Within LDA on PBEsol geometries, randomly distributed S_Al substitutional defects in RuAl (space group Pm-3m, #221) (Al-site fraction 12%, overall site fraction 6.1/100) is found to have a g(EF), electronic density of states per atom at the Fermi level of 0.64 states/(eV atom).
Within DFT-r2SCAN, a free-standing 1.36 nm thick (110) film of MoSi2 (space group I4/mmm) (6 atomic layers) is found to have a g(EF), electronic density of states per atom at the Fermi level of 0.264 states/(eV atom).
A freestanding 1.85 nm thick membrane with (010) surface orientation, made of TiSi2 (space group Fddd, #70) (a < b < c setting, 27 atomic planes, Si-terminated top and bottom, as-cut spacing of 0.72 Å to the next Ti plane) was studied in RPBE on rescaled r²SCAN geometries, where its g(EF), electronic density of states per atom at the Fermi level equals 0.467 states/(eV atom).
Within DFT-PBEsol, amorphous Ir65O35 (a-Ir65O35) (generated by melt quenching) (remark: its elements have begun to separate, so it may depend on the cell's size; a learned potential made the glass) is found to have an electronic DOS N(εF) per atom of 0.84 states/(eV atom).
Within DFT-r2SCAN, a freestanding 0.76 nm thick membrane with (100) surface orientation, made of Rh (space group Fm-3m, #225) (4 ML thick) (remark: magnetic here, unlike the bulk, perhaps spuriously; functionals differ widely on its moments) is found to have a g(EF), electronic density of states per atom at the Fermi level of 1.39 states/(eV atom).
Within RPBE on rescaled r²SCAN geometries, a freestanding 1.35 nm thick membrane with (100) surface orientation, made of Ir (space group Fm-3m, #225) (7 ML thick) is found to have a g(EF), electronic density of states per atom at the Fermi level of 1.09 states/(eV atom).
Within PBEsol on rescaled r²SCAN geometries, a freestanding 0.61 nm thick membrane with (110) surface orientation, made of NiAl (space group Pm-3m, #221) (slab of 3 atomic layers, ordered F adlayer (8.6 atoms/nm²) on the top surface) is found to have a N(EF) per atom of the conductor of 0.511 states/(eV atom).
A freestanding 0.72 nm thick membrane with (110) surface orientation, made of Al3Sc (space group Pm-3m, #221) (5-atomic-layer slab, Al termination on both surfaces, ordered Cl overlayer adsorbed on the upper one at a coverage of 4.2 atoms/nm²) was studied in DFT-r2SCAN, where its N(EF) per atom of the conductor equals 0.372 states/(eV atom).
Randomly located silicon vacancy defects (V_Si) in Ni2Si (space group Pnma, #62) (Si-site fraction 9%, overall site fraction 3.1/100) was studied in DFT-PBEsol, where its g(EF), electronic density of states per atom at the Fermi level equals 0.36 states/(eV atom).
A free-standing [110] nanowire (d = 1.32 nm) of CoSi2 (space group Fm-3m, #225) (41 atoms per unit cell, composition Co14Si27) was studied in PBEsol on rescaled r²SCAN geometries (remark: functionals differ widely on its moments; its moments gain little, and may vanish with more k-points), where its g(EF), electronic density of states per atom at the Fermi level equals 0.492 states/(eV atom).
Within LDA on PBEsol geometries, chemical (antisite) disorder in Re2Al (space group I4/mmm, #139) (S_LRO = -0.01, versus 1 for the ordered crystal and 0 for random site occupancy) (remark: a cell changed shape, which a film might not allow) is found to have a g(EF), electronic density of states per atom at the Fermi level of 0.56 states/(eV atom) and an excess energy per atom over the defect-free crystal of 0.258 eV atom⁻¹.
A free-standing [100] nanowire (d = 0.61 nm) of NbP (space group I41md, #109) (6 atoms per unit cell, composition Nb3P3) was studied in DFT-r2SCAN, where its g(EF), electronic density of states per atom at the Fermi level equals 0.638 states/(eV atom).
Within PBEsol on rescaled r²SCAN geometries, a free-standing 1.67 nm thick (001) film of NiSi (space group Pnma) (24 atomic layers, both faces Si-terminated and cut 0.59 Å above the next Ni layer) (remark: a slightly lower magnetic state may exist) is found to have a g(EF), electronic density of states per atom at the Fermi level of 0.356 states/(eV atom).
Randomly distributed Si_W substitutional defects in WC (space group P-6m2, #187) (W-site fraction 12%, overall site fraction 5.9/100) was studied in r²SCAN on PBEsol geometries (remark: some light atoms bonded to each other), where its g(EF), electronic density of states per atom at the Fermi level equals 0.21 states/(eV atom).
Within r²SCAN on PBEsol geometries, randomly placed Si atoms on W sites in W (space group Im-3m) (12.0 per 100 lattice sites) is found to have a g(EF), electronic density of states per atom at the Fermi level of 0.41 states/(eV atom).
Within DFT-PBEsol, chemical (antisite) disorder in NiSi2 (space group Fm-3m, #225) (S_LRO = 0.89, versus 1 for the ordered crystal and 0 for random site occupancy) is found to have a g(EF), electronic density of states per atom at the Fermi level of 0.27 states/(eV atom) and an excess energy per atom over the defect-free crystal of 0.052 eV atom⁻¹.
Within r²SCAN on PBEsol geometries, randomly distributed Si_Nb substitutional defects in NbSi2 (space group P6222, #180) (Nb-site fraction 37%, overall site fraction 12.2/100) (remark: the lattice partly rebuilt itself on relaxing) is found to have a g(EF), electronic density of states per atom at the Fermi level of 0.32 states/(eV atom).
Within PBEsol + non-self-consistent spin-orbit coupling on rescaled r²SCAN geometries, a freestanding 1.06 nm thick membrane with (110) surface orientation, made of IrAl (space group Pm-3m, #221) (slab of 5 atomic layers, ordered O adlayer (7.9 atoms/nm²) on the top surface) is found to have a N(EF) per atom of the conductor of 0.288 states/(eV atom).
Within RPBE on rescaled r²SCAN geometries, a free-standing [110] nanowire (d = 1.15 nm) of Cu (space group Fm-3m, #225) (periodic cell containing 23 atoms) is found to have a g(EF), electronic density of states per atom at the Fermi level of 0.295 states/(eV atom).
A free-standing [110] nanowire (d = 0.47 nm) of TiAl (space group P4/mmm, #123) (indices of the four-atom cell, 3 atoms per repeat, as Al2Ti) was studied in DFT-r2SCAN (remark: the relaxation wasn't fully converged; magnetic here, unlike the bulk, perhaps spuriously; another spin state competes), where its g(EF), electronic density of states per atom at the Fermi level equals 0.948 states/(eV atom).
Randomly placed Rh atoms on Al sites in RhAl (space group Pm-3m) (2.8 per 100 lattice sites, or 6% of the Al sites) was studied in LDA on PBEsol geometries, where its g(EF), electronic density of states per atom at the Fermi level equals 0.30 states/(eV atom).
Within RPBE on rescaled r²SCAN geometries, a freestanding 1.09 nm thick membrane with (010) surface orientation, made of TiSi (space group Pnma, #62) (6 ML thick) is found to have a g(EF), electronic density of states per atom at the Fermi level of 0.626 states/(eV atom).
Chemical (antisite) disorder in Pt2Al3 (space group P-3m1, #164) (S_LRO = 0.75, versus 1 for the ordered crystal and 0 for random site occupancy) was studied in DFT-PBEsol, where its g(EF), electronic density of states per atom at the Fermi level equals 0.24 states/(eV atom) and its excess energy per atom over the defect-free crystal equals 0.196 eV atom⁻¹.
A freestanding 2.38 nm thick membrane with (0001) surface orientation, made of Os (space group P63/mmc, #194) (11 ML thick) was studied in PBEsol + non-self-consistent spin-orbit coupling on rescaled r²SCAN geometries, where its g(EF), electronic density of states per atom at the Fermi level equals 0.686 states/(eV atom).
Within DFT-PBEsol, randomly distributed Si_Ta substitutional defects in TaSi2 (space group P6222, #180) (Ta-site fraction 17%, overall site fraction 5.8/100) (remark: many defects may have changed form on relaxing) is found to have a g(EF), electronic density of states per atom at the Fermi level of 0.31 states/(eV atom).
A free-standing 0.73 nm thick (111) film of Mo (space group Im-3m) (8 atomic layers, with 5.8 Cl atoms/nm² adsorbed in an ordered layer on the top face) was studied in DFT-r2SCAN, where its N(EF) per atom of the conductor equals 0.869 states/(eV atom).
Randomly placed Hf vacancies in HfAl (space group Cmcm) (6.2 per 100 lattice sites, or 12% of the Hf sites) was studied in r²SCAN on PBEsol geometries, where its g(EF), electronic density of states per atom at the Fermi level equals 0.57 states/(eV atom).
Randomly distributed C interstitials in WSi2 (space group I4/mmm, #139) (defect-to-lattice-site ratio 3.2:100) was studied in DFT-PBEsol (remark: the interstitials may not be on their most stable site), where its g(EF), electronic density of states per atom at the Fermi level equals 0.12 states/(eV atom).
Randomly distributed C_N substitutional defects in ZrN (space group Fm-3m, #225) (N-site fraction 24%, overall site fraction 12.0/100) was studied in LDA on PBEsol geometries, where its g(EF), electronic density of states per atom at the Fermi level equals 0.30 states/(eV atom).
Randomly distributed C_N substitutional defects in Mo2N (space group I41/amd, #141) (N-site fraction 9%, overall site fraction 3.1/100) was studied in LDA on PBEsol geometries (remark: the perfect host distorts too; even the perfect host changes shape in PBEsol, so it may not keep this structure), where its g(EF), electronic density of states per atom at the Fermi level equals 0.50 states/(eV atom).
A freestanding 1.11 nm thick membrane with (0001) surface orientation, made of MoP (space group P-6m2, #187) (7 atomic planes thick, phosphorus outermost on each side) was studied in DFT-r2SCAN, where its g(EF), electronic density of states per atom at the Fermi level equals 0.285 states/(eV atom).
Within PBEsol + non-self-consistent spin-orbit coupling on rescaled r²SCAN geometries, a freestanding 1.77 nm thick membrane with (001) surface orientation, made of NbAs (space group I41md, #109) (thickness: 12 atomic layers, termination: asymmetric (Nb on top), adsorbate: F (ordered, top side only), coverage: 8.3 atoms/nm²) is found to have a N(EF) per atom of the conductor of 0.369 states/(eV atom).